DFT results

Formula & Space group & Case & Theory & Result \\
\hline
PbPa2O6 & P-3m1 & at 300 K & r2SCAN meta-GGA & cubic anharmonic force as a percentage of the harmonic force at classical thermal displacements 13; percent of heat-carrying phonon scattering due to four-phonon processes 13; percentage contribution of tunneling to thermal conductivity 18 \\
Ir$_2$MgSrSi & P4/nmm & - & PBEsol with spin–orbit coupling & energy below which phonons contribute half of the electrical resistivity at 77 K 11 meV \\
ZnCdSi$_2$P$_4$ & I-4 & at 600 K & r2SCAN meta-GGA & 50% thermal conductivity accumulation frequency 43 1/cm; 90% thermal conductivity accumulation frequency 104 1/cm \\
VSe5 & Cmcm & at 600 K & r2SCAN+rVV10 & median free path of the heat carriers 11 nm; median group velocity v$_g$ of the heat carriers 1.9 km/s; median lifetime of heat-carrying phonons 5.1 ps \\